Computed values

formula & case & method & E$_{HOMO}$ − E$_{vac}$ of the slab before reaction [eV] & vacuum-aligned LUMO level of the starting slab [eV] & highest occupied energy level of the slab relative to vacuum after the reaction step and removal of any gaseous product [eV] & E$_{LUMO}$ of the reacted slab (E$_{vac}$ = 0, any gas product removed) [eV] \\
\hline
α-cristobalite SiO$_{2}$(101) at a single-silanol coverage of 4.9 groups/nm² & etch step (*CH2)SiF3 + HF(g) + NH3(g) → *CH3 + NH3(g) + SiF4(g) (HF breaking the last Si-C back bond, with NH3 as the proton's relay), 1.63 nm² surface cell & r2SCAN+rVV10 & -8.29 & -1.57 & -8.14 & -1.48 \\